First-principles data

Calculations on substitutional Sc on the Al site at the Σ5 (310)[001] symmetric tilt grain boundary in L1₂-ordered Al3Sc (most favourable site, one antisite defect per 1.06 nm²) with r²SCAN yield a shortest Sc-Al distance from the antisite atom of 2.72 Å, a shortest Sc-Sc distance from the antisite atom of 3.13 Å, a Bader charge of the Sc antisite atom of 1.13 e, a Hirshfeld magnetic moment of the Sc antisite atom of 0.00 μB and a Voronoi volume of the Sc antisite atom of 17.8 Å³.